Computed values

When Co5Si [Cmmm, #65] is calculated with vdW-DF-cx, the electronic DOS in a window of about ±0.2 eV centered on the Fermi energy is 1.286 states/eV per atom, the spin polarisation in the vicinity of the Fermi level is -26.73 % and the largest local spin magnetic moment μ_spin is 1.203 μB.

When ordered Cs0.5Li2.5Bi [P3m1, #156] is calculated with DFT-r2SCAN, the computed lowest direct band-gap energy E_dir is 0.184 eV.

When LiNbO3-type magnesium metasilicate is calculated with SOGGA11-X, the computed lowest direct band-gap energy E_dir is 9.978 eV. Experimentally, MgSiO3 (enstatite, Pbca) has a band gap of 8.8 eV (300 K, normal-incidence specular reflectance).

We ran TM on GaAl2P2Sb [I-4m2, #119] (remark: doubtful) and found that its directional harmonic mean hole mass ⟨1/mh*⟩⁻¹ is 0.254 m_e.

We ran DFT-PBEsol on LaLuZrGa2 [I-4m2, #119] (external pressure of 4 GPa) and found that its cell volume per atom is 22.8 Å3/atom.

We ran DFT-r2SCAN on Mg5Ag [R32, #155] (using the Mg5In cell parameters) and found that its average nearest-neighbor distance ⟨dNN⟩ is 3.146 Å and its mean bond length between the Ag site and its 12 nearest neighbours is 3.161 Å.

We ran DFT-HSE06 on TaRuPt4 [F-43m, #216] (remark: without LO-TO splitting) and found that its highest optical phonon frequency at Γ is 312 cm-1.

When NaLa2RbTe4 [P2/m, #10] is calculated with DFT-HSE06, the lowest zone-centre optic mode frequency (negative when imaginary) is 41.88 cm-1.

When Ga3Al2PSb4 [R3m, #160] is calculated with DFT (LDA) (remark: doubtful: it includes the strain energy of another functional's geometry), the enthalpy of formation is -0.13 eV/atom.

We ran DFT-r2SCAN on Mg2Ni4AsP3 [Amm2, #38] (applied [100]–[001] shear of +3.6%) and found that its lowest zone-centre optic mode frequency (negative when imaginary) is 80.41 cm-1.

When CuAlGe [F-43m, #216] is calculated with DFT-PBEsol, the lowest zone-centre optic mode frequency (negative when imaginary) is 120.7 cm-1.

When BaAu2Sn2 [I4/mmm, #139] is calculated with DFT-r2SCAN, the electronic DOS in a window of about ±0.2 eV centered on the Fermi energy is 0.431 states/eV per atom.